Simulation summary

- N2H4 on aminated m-HfO2(001) with 3.8 nm⁻² of bridging NH2 and 3.8 nm⁻² of bridging OH, molecular adsorption, coverage 0.95 nm⁻²: r2SCAN+rVV10 (remark: the surface is metastable, as it has a lower form) shortest bond from adsorbate N to surface Hf 2.44 Å, shortest hydrogen bond (N-H···O, from the adsorbate's H to the acceptor) 2.06 Å, largest change in N-H bond length on adsorption 0.006 Å, largest change in N-N bond length on adsorption 0.001 Å